Within ωB97M-V//r2SCAN+rVV10, the reaction Hf(PMe3)* + 4 F* → Hf vacancy + HfF4(PMe3)(g) at a top Hf atom (originally bonded to 6 F) on amorphous HfF4 (1.39 nm² surface cell) (remark: not checked against measurements; one site of one small amorphous model) is found to have a desorption energy of the etch product of 3.66 eV.

Within HSE06-D3(BJ)//r2SCAN+rVV10, the reaction ZnH* + F* → Zn vacancy + ZnHF(g) at a top Zn atom (originally bonded to 4 F and 1 O) on fluorinated wurtzite ZnO(10-10), with 11.9 F per nm² (1.34 nm² cell) (remark: not checked against measurements; a state may be metastable; the surface is metastable, as it has a lower form) is found to have a desorption energy of the etch product of 1.83 eV.

Within HSE06-D3(BJ)//r2SCAN+rVV10, the reaction Al(HCOO)* + 2 F* → AlF2(HCOO)(g) at the added Al atom (originally bonded to 5 F) on α-AlF3(01-12) with an added AlF3 monomer (1.92 nm² surface cell) (remark: not checked against measurements; a state may be metastable) is found to have a desorption energy of the etch product of 3.09 eV.

Within RPBE//r2SCAN+rVV10, the reaction Hf(PMe3)* + 4 F* → Hf vacancy + HfF4(PMe3)(g) at a top Hf atom (originally bonded to 5 F and 1 O) on amorphous HfO2 with 6.7 F/nm² (1.19 nm² surface cell) (remark: not checked against measurements; a state may be metastable; one patch of a glass that a learned potential made; the surface is metastable, as it has a lower form) is found to have a desorption energy of the etch product of 0.98 eV.

Within ωB97M-V//r2SCAN+rVV10, the reaction Sc* + 3 F* → Sc vacancy + ScF3(g) at a top Sc atom (originally bonded to 6 F) on ScF3(100) at its sixfold site (1.62 nm² cell) (remark: not checked against measurements; includes a rearrangement of the surface; the vacancy's form may be peculiar to r2SCAN+rVV10) is found to have a desorption energy of the etch product of 4.59 eV.

The reaction Zn(hfac)2* → Zn(hfac)2(g) at the added Zn atom (originally bonded to 5 F) on ZnF2(110) with one added ZnF2 unit (1.65 nm² surface cell) was studied in ωB97M-V//r2SCAN+rVV10 (remark: not checked against measurements; a structure isn't fully relaxed), where its desorption energy of the etch product equals 2.59 eV.

Within RPBE//r2SCAN+rVV10, the reaction ZrI* + 3 F* → Zr vacancy + ZrF3I(g) at a top Zr atom (originally bonded to 6 F) on beta-ZrF4 (-111) (1.80 nm² surface cell) (remark: not checked against measurements) is found to have a desorption energy of the etch product of 0.36 eV.

The reaction Mg(CO)2* + 2 F* → Mg vacancy + MgF2(CO)2(g) at a top Mg atom (originally bonded to 5 F) on MgF2(110) (1.58 nm² surface cell) was studied in ωB97M-V//r2SCAN+rVV10 (remark: not checked against measurements; a state may be metastable), where its desorption energy of the etch product equals 4.04 eV.

Within ωB97M-V//r2SCAN+rVV10, the reaction InCl3(py)* + 3 H* (on O) → In vacancy holding 3 H + InCl3(py)(g) (py = pyridine) at a top In atom (originally bonded to 5 O) on clean bixbyite In2O3(111) (1.78 nm² surface cell) (remark: not checked against measurements; a state may be metastable; the last uptake includes an O atom's return to its site) is found to have a desorption energy of the etch product of 2.76 eV.

The reaction Ga(C2H5)* + 2 F* → Ga vacancy + GaF2(C2H5)(g) at a top Ga atom (originally bonded to 3 F and 2 O) on β-Ga2O3(010) slab with a fluorinated surface holding 11.6 F per nm² (1.37 nm² surface cell) was studied in r2SCAN+rVV10 (remark: not checked against measurements; the surface is metastable, as it has a lower form), where its desorption energy of the etch product equals 4.52 eV.

Within RPBE//r2SCAN+rVV10, the reaction La(Me2amd)* + 2 F* → La vacancy + LaF2(Me2amd)(g) (Me2amd = N,N'-dimethylacetamidinate) at a top La atom (originally bonded to 9 F) on LaF3(0001) (1.33 nm² surface cell) (remark: not checked against measurements) is found to have a desorption energy of the etch product of 1.84 eV.

The reaction Hf* + 4 F* → Hf vacancy + HfF4(g) at a top Hf atom (originally bonded to already come out onto the surface, 6.3 Å from its site, and has 6 F) on fluorinated monoclinic HfO2(-111), with 18.3 F per nm² (in a rebuilt form of the surface, 1.31 nm² cell) was studied in RPBE//r2SCAN+rVV10 (remark: not checked against measurements; the surface has many rebuilt forms, and lower ones may exist; the surface is metastable, as it has a lower form), where its desorption energy of the etch product equals 1.04 eV.

The reaction AlCl3(CO)* + 3 H* (on O) → Al vacancy holding 3 H + AlCl3(CO)(g) at a top Al atom (originally bonded to 3 O) on α-Al2O3 (0001), clean surface (1.37 nm² surface cell) was studied in HSE06-D3(BJ)//r2SCAN+rVV10 (remark: not checked against measurements; a state may be metastable), where its desorption energy of the etch product equals 2.91 eV.

The reaction Sr(CH3)2* → Sr vacancy + Sr(CH3)2(g) at a top Sr atom (originally bonded to 7 F) on SrF2(111) (1.29 nm² cell) was studied in ωB97M-V//r2SCAN+rVV10 (remark: not checked against measurements), where its desorption energy of the etch product equals 6.11 eV.

The reaction Y(HCOO)3* + 3 H* (on O) → Y vacancy holding 3 H + Y(HCOO)3(g) at a top Y atom (originally bonded to 5 O) on clean bixbyite Y2O3(111) (1.94 nm² surface cell) was studied in HSE06-D3(BJ)//r2SCAN+rVV10 (remark: not checked against measurements; a state may be metastable), where its desorption energy of the etch product equals 5.96 eV.

Within rev-vdW-DF2//r2SCAN+rVV10, the reaction In(hfac)* + 2 F* → In vacancy + InF2(hfac)(g) at a top In atom (originally bonded to 6 F) on InF3(01-12) (1.17 nm² surface cell) (remark: not checked against measurements) is found to have a desorption energy of the etch product of 3.83 eV.

The reaction Ni(TMEDA)* + 2 Cl* → Ni vacancy + NiCl2(TMEDA)(g) (TMEDA = tetramethylethylenediamine) at a top Ni atom (originally bonded to 5 Cl) on NiCl2(10-14) (1.44 nm² surface cell) was studied in r2SCAN+rVV10 (remark: not checked against measurements), where its desorption energy of the etch product equals 2.82 eV.

Within r2SCAN+rVV10, the reaction YCl3* → Y vacancy + YCl3(g) at a top Y atom (originally bonded to 8 F) on YF3(010) (1.66 nm² cell) (remark: not checked against measurements) is found to have a desorption energy of the etch product of 6.31 eV.